- *Ru(CH3) → *Ru(CH2) + *H over Ru(0001): r2SCAN+rVV10//rev-vdW-DF2 (remark: the same calculation in rev-vdW-DF2 missed its lab check) activation energy from the adsorbed reactant 0.49 eV